Computed values

The (001) surface of cubic ZnO₂ (9.8 Å slab) was studied in DFT (PBEsol), where its calculated minimum direct band gap equals 2.115 eV.

The (100) surface of In₅GaP₆ (C2, No. 5) (6.2 Å slab) was studied in DFT (PBEsol), where its calculated minimum direct band gap equals 0.680 eV.

The (010) surface of Rb₂PdO₂ (Cmc2₁, No. 36) (16.8 Å slab) was studied in WC, where its calculated minimum direct band gap equals 0.912 eV.

The (100) surface of KCuO2 (Cmcm) (11.2 Å film) was studied in HSEsol, where its calculated minimum direct band gap equals 2.648 eV.

The (101̄1) surface of Sn₃As₂S₆ (P3̄, No. 147) (13.2 Å slab) was studied in HSE06 hybrid DFT, where its calculated minimum direct band gap equals 1.896 eV.

Within HISS, the (110) surface of LiGaO2 (I-42d) (6.3 Å film) is found to have a calculated minimum direct band gap of 5.320 eV. Measurements on bulk LiGaO2 (orthorhombic, Pna21) find a band gap of 5.6 eV.

An isolated sheet of Nb₃TeI₇ (P3m1, No. 156) (3-layer-thick film) was studied in HSE06+D3(BJ) (remark: doubtful: the gap is so narrow that the bands may be crossed or inverted), where its calculated minimum direct band gap equals 0.105 eV.

The (100) surface of Rb₂PdP₂ (Cmcm, No. 63) (6.5 Å slab) was studied in HSE06 hybrid DFT, where its calculated minimum direct band gap equals 1.043 eV.